Calculated properties

* AuCu3-type LaTl3: optB88-vdW density of states within about 0.4 eV of the Fermi level 0.438 states/eV per atom
* Hf4ZrN5 in I4/mmm, O substituting for N (next to 2 Hf and 4 Zr), 20% O: PBEsol density of states within about 0.4 eV of the Fermi level 0.323 states/eV per atom
* La4Mg3Zn in No. 229: r2SCAN density of states within about 0.4 eV of the Fermi level 0.956 states/eV per atom, shear modulus (Hill average) 22.23 GPa, Young's modulus (Hill average) 55.49 GPa, highest zone-centre vibration of the computed cell 211.0 cm⁻¹, energy of mixing from LaZn and LaMg in the Pm-3m structure 23.96 meV/atom, Poisson's ratio (Hill average) 0.248
* CoIr in No. 123: PBE density of states within about 0.4 eV of the Fermi level 1.390 states/eV per atom, spin polarisation near the Fermi level -6.88 %, largest spin moment on one atom 0.942 μB, Drude plasma energy (mean over directions) 7.595 eV, Drude plasma energy (in the basal plane) 7.782 eV, Drude plasma energy (along c) 7.206 eV
* Zr2V2GeSi in No. 99: r2SCAN+rVV10 density of states within about 0.4 eV of the Fermi level 0.474 states/eV per atom
* Cs2HgGeCl6 in No. 38, neutral Cs vacancy, 30-atom cell: PBE+D3(BJ) density of states within about 0.4 eV of the Fermi level 0.107 states/eV per atom
* ZnSiAsBi in No. 160, Sn-for-As substitution, 1 in 7: PBE density of states within about 0.4 eV of the Fermi level 0.162 states/eV per atom
* Nb2CSn MAX phase in P63/mmc: r2SCAN density of states within about 0.4 eV of the Fermi level 0.462 states/eV per atom